## triclinic Ge₄SeS₃ [#2], substitutional Br impurity at the Se site (Br(Se)), an ordered alloy
r²SCAN+rVV10 results
number of unpaired electrons (q = +1): 0.0
number of unpaired electrons (q = 0): 1
m_loc(Br), q = 0, PAW-sphere projection: 0.01 μB

## HfSiO4 [I41/amd], Fe on Si's site
DFT-r2SCAN results
number of unpaired electrons (q = +2): 2
number of unpaired electrons (q = +1): 3
number of unpaired electrons (q = 0): 4
number of unpaired electrons (q = -1): 5
number of unpaired electrons (q = -2): 4
number of unpaired electrons (q = -3): 3

## A-lanthanum oxide, Pd at an interstitial site (Pdᵢ)
DFT-r2SCAN results
remark: the spin is unsure; a lower state may be missing
number of unpaired electrons (q = -2): 0.0

## cubic Ga₇AlAs₈ [#216], substitutional Ir impurity at the Al site (Ir(Al)), an ordered alloy
DFT-r2SCAN results
remark: the spin is unsure; a lower state may be missing
number of unpaired electrons (q = +1): 1
number of unpaired electrons (q = 0): 0.0
m_loc(Ir), q = +1, PAW-sphere projection: 0.41 μB

## orthorhombic Si₂CN₄ (silicon carbodiimide nitride) [#41], substitutional Zr impurity at the Si site (Zr(Si))
DFT-r2SCAN results
remark: the spin is unsure
number of unpaired electrons (q = 0): 0.0
number of unpaired electrons (q = -2): 0.0
number of unpaired electrons (q = -3): 1
m_loc(Zr), q = -3, PAW-sphere projection: 0.49 μB

## ZnSe (zinc selenide), substitutional Pb impurity at the Zn site (Pb(Zn))
DFT-r2SCAN results
number of unpaired electrons (q = +2): 0.0
number of unpaired electrons (q = +1): 1
number of unpaired electrons (q = 0): 0.0
m_loc(Pb), q = +1, PAW-sphere projection: 0.11 μB

## rhombohedral bismuth telluride [#166], Fe at an interstitial site (Feᵢ)
r²SCAN+rVV10 results
remark: a lower state may be missing
number of unpaired electrons (q = +3): 5
number of unpaired electrons (q = +2): 4
number of unpaired electrons (q = +1): 3
m_loc(Fe), q = +3, PAW-sphere projection: 3.47 μB
m_loc(Fe), q = +2, PAW-sphere projection: 3.35 μB
m_loc(Fe), q = +1, PAW-sphere projection: 2.90 μB

## rhombohedral perovskite lanthanum aluminate, substitutional B impurity at the O site (B(O))
DFT-r2SCAN results
remark: the spin is unsure
number of unpaired electrons (q = +5): 0.0
number of unpaired electrons (q = +3): 0.0
number of unpaired electrons (q = +2): 1
number of unpaired electrons (q = -1): 2
number of unpaired electrons (q = -2): 1
number of unpaired electrons (q = -3): 0.0